DFT results

Crystal & Symmetry & Theory & Volume [Å³ per atom] \\
\hline
CaGe$_{2}$Rh$_{2}$ & I4/mmm & MACE-MPA-0 (machine-learned potential) & 18.4 \\